First-principles data

cubic Ta2Mn2O7 [Fd-3m]
functional: DFT-PBEsol
remark: not the ground state
net magnetization: 0.9 μB per atom